{"formula": "cubic AlNi", "sg": "Pm-3m, no. 221", "case": "N bound to the Ni vacancy, N coordinated by 1 Ni and 4 Al, vacancy formation energy included, N referenced to N₂ gas and removed Ni to elemental Ni", "xc": "RPBE on rescaled r2SCAN geometries", "remark": "not checked against measurements", "heat of solution without zero-point correction [eV]": 1.95, "solution energy E_sol with r²SCAN ZPE [eV]": 1.98}
{"formula": "interstitial Ru in amorphous SiBCN containing 8% H", "case": "charge q = -1, EF − E_VBM = Eg/2, mean of the per-cell minimum-energy sites", "xc": "HSE06 on r2SCAN geometries", "remark": "not checked against measurements; the glass is a bond-switching model; the guest binds to a flaw of the glass in some cells; the glass settled further in some cells", "solution energy referenced to the isolated Ru atom [eV]": -3.94}
{"formula": "orthorhombic TiSi₂", "sg": "Fddd, no. 70", "case": "Mo incorporated on the Si sublattice", "xc": "optB86b-vdW on r2SCAN geometries", "remark": "not checked against measurements", "solution energy of Mo relative to bulk Mo and bulk Si [eV]": 1.67}
{"formula": "cubic WN", "sg": "Pm-3m, no. 221", "case": "Al incorporated on the N sublattice, chemical-potential range limited by precipitation of the pure elements or by vacancies forming spontaneously, without other compounds as competing phases", "xc": "r2SCAN", "remark": "not checked against measurements", "E_sol(Al), W-rich, μ_Al = E_bulk(Al) [eV]": 0.19, "E_sol(Al), N-rich, μ_Al = E_bulk(Al) [eV]": 1.15}
{"formula": "SiOₓ (amorphous, x = 1.75, cell formula Si₄₀O₇₀)", "case": "one H2O molecule, min.-energy site, 1 cell, d(center–nearest atom) = 2.84 Å in pristine glass, min. contact d(H···O) = 2.13 Å", "xc": "rev-vdW-DF2 on r2SCAN+rVV10 geometries", "remark": "not checked against measurements; the glass is a bond-switching model", "solution energy E_sol (gas-phase reference, negative = bound) [eV]": -0.42}
{"formula": "an extra Zr atom in amorphous Ta2N", "case": "relaxed from the largest voids, mean over sites", "xc": "PBEsol on r2SCAN geometries", "remark": "not checked against measurements; a learned potential made the glass; the glass settled further at some sites", "formation energy with μ_Zr = E(bulk Zr) [eV]": -0.85}
{"formula": "hexagonal Re", "sg": "P6₃/mmc, no. 194", "case": "Ta on a lattice site", "xc": "optB86b-vdW on r2SCAN geometries", "remark": "not checked against measurements", "heat of solution of Ta from bulk tantalum [eV]": 0.42}
{"formula": "tetragonal Al₂Cu", "sg": "I4/mcm, no. 140", "case": "Rh incorporated on the Cu sublattice", "xc": "RPBE on r2SCAN geometries", "remark": "not checked against measurements", "solution energy of Rh relative to bulk Rh and bulk Cu [eV]": -1.57}
{"formula": "an extra Ru atom in amorphous Nb2O5", "case": "charge 0, mean over cells' lowest sites", "xc": "HSE06 on r2SCAN geometries", "remark": "not checked against measurements; a learned potential made the glass; the glass settled further in some cells", "solution energy referenced to the isolated Ru atom [eV]": -3.51}
{"formula": "Ir", "sg": "Fm-3m", "case": "F trapped at a vacancy, F next to 9 Ir, including the vacancy's formation, F taken from HF with release of H2", "xc": "r2SCAN+rVV10 on rescaled r2SCAN geometries", "remark": "not checked against measurements", "heat of solution without zero-point correction [eV]": 4.57, "solution energy E_sol with r²SCAN ZPE [eV]": 4.50}
{"formula": "Rb_i in amorphous SiO₂", "case": "charge q = +1, EF − E_VBM = Eg/2, mean of the per-cell minimum-energy sites", "xc": "HSE06 on r2SCAN geometries", "remark": "not checked against measurements; a learned potential made the glass", "solution energy referenced to the isolated Rb atom [eV]": -3.28}
{"formula": "tetragonal AlTiN₂", "sg": "I4₁/amd, no. 141", "case": "Ru incorporated on the Ti sublattice, atomically ordered alloy", "xc": "RPBE on r2SCAN geometries", "remark": "not checked against measurements", "solution energy of Ru relative to bulk Ru and bulk Ti [eV]": 3.99}
{"formula": "interstitial Cu in a-SiCN:H with 39 at.% H", "case": "charge q = +1, EF − E_VBM = Eg/2, mean of the per-cell minimum-energy sites", "xc": "PBEsol on r2SCAN geometries", "remark": "not checked against measurements; the glass is a bond-switching model; the glass settled further in some cells", "formation energy with μ_Cu = E(bulk Cu) [eV]": 1.85, "solution energy referenced to the isolated Cu atom [eV]": -2.22}
{"formula": "hydrogenated amorphous silicon carbide (SiC:H) with 42% H (modelled as Si40C44H60)", "case": "one NO molecule, at one cell's lowest site, centred 2.18 Å from the nearest atom of the undisturbed glass, closest contact O to H 1.96 Å", "xc": "rev-vdW-DF2 on r2SCAN+rVV10 geometries", "remark": "not checked against measurements; the glass is a bond-switching model; the search can miss sites where the gas takes an electron or reacts", "solution energy E_sol (gas-phase reference, negative = bound) [eV]": 0.03}
{"formula": "SiO₂ glass of ordinary density modelled by the bond-switching method", "case": "one CO2 molecule, min.-energy site, 1 cell, d(center–nearest atom) = 2.97 Å in pristine glass, min. contact d(C···O) = 2.98 Å", "xc": "r2SCAN on r2SCAN+rVV10 geometries", "remark": "not checked against measurements; the glass is a bond-switching model", "solution energy E_sol (gas-phase reference, negative = bound) [eV]": -0.23}
{"formula": "Ir_i in amorphous Ti₄₇N₃₃O₂₀", "case": "initial guess: largest voids, structure relaxed, mean across sites", "xc": "PBEsol on r2SCAN geometries", "remark": "not checked against measurements; a learned potential made the glass", "formation energy with μ_Ir = E(bulk Ir) [eV]": 1.17}